DFT results

Task: estimate the RPBE result for an isolated Sb adatom at the A-type step (square microfacet) of Ag(111) (remark: not checked against measurements).
Answer: adatom binding energy at the foot of the step, relative to the free atom (negative if bound) -2.772 eV